We ran r²SCAN on SnCdO2 [P21/m, no. 11] (at 4 GPa) and found that its lattice parameter along the a axis is 5.013 Å, its b lattice parameter is 3.411 Å, its c lattice constant is 7.675 Å, its density is 6.759 g cm⁻³, its mean distance to the closest neighbouring atom is 2.099 Å and its minimum distance from O to its nearest neighbors is 2.029 Å.

We ran GGA-PBE on SnZn2O4 [Pbam, no. 55] (remark: doubtful) and found that its εs is 18.9.

We ran DFT-LDA on NbTiSi2 [Pmmm, no. 47] (-1.5% uniaxial strain along [010]) and found that its maximum distance from Nb to its first-shell neighbors is 2.886 Å and its mean strain normal to the load axis is 0.629 %.

When Li3Cl2F [I4/mmm] is calculated with MS2, the calculated minimum vertical band gap is 6.944 eV.